DFT-HSE06 run on diamond (C), O–Mg defect pair (O_C–Mg_C), charge -1, spin 1/2, about Cs symmetry, nucleus: C with 4 C at 1.50 to 1.56 Å, 1.5 Å from the atom with the most spin finished: ¹³C isotropic hyperfine parameter a_iso = -22.5 MHz, ¹³C anisotropic hyperfine parameter b (A∥ = a + 2b) = -0.75 MHz, spin density integrated over the atom's Voronoi cell = -0.008 electrons, atomic s spin population ρs (PAW sphere) = -0.004 electrons, p-orbital spin population in the atom's PAW sphere = -0.017 electrons
DD-PBE0 on HSE06 geometries run on zinc blende SiC, Fe at the Si position (Fe_Si), 3C polytype, charge +1, spin 1/2, about D2d symmetry, nucleus: C with 4 Si at 1.88 to 1.89 Å, 3.62 Å from the atom with the most spin, mean of 4 alike (remark: the ground state is unsure; may be spin-contaminated) finished: ¹³C isotropic hyperfine parameter a_iso = 1.66 MHz, ¹³C anisotropic hyperfine parameter b (A∥ = a + 2b) = 0.77 MHz, spin density integrated over the atom's Voronoi cell = 0.002 electrons